Simulation summary

When the (100) surface of BaWFeP2 (space group I-4m2) (3.8 Å film) is calculated with PBEsol+SOC, the workfunction is 4.19 eV.